With HSE06 hybrid DFT, we obtain for Al4N3P [P-43m] (at 4 GPa) a calculated E$_g$ of 0.58 eV. With MVS, we obtain for the calcium platinum oxide Ca$_2$PtO$_4$ [Imma, no. 74] a calculated E$_g$ of 1.83 eV. Calculations on intermetallic HfZrInAl [P4mm, no. 99] (using the HfTiInAl cell parameters) with r2SCAN meta-GGA yield a calculated E$_g$ of 0.00 eV. Calculations on ZnPb$_2$Br$_5$Cl [Cm, no. 8] with HSE06 hybrid DFT yield a calculated E$_g$ of 3.87 eV.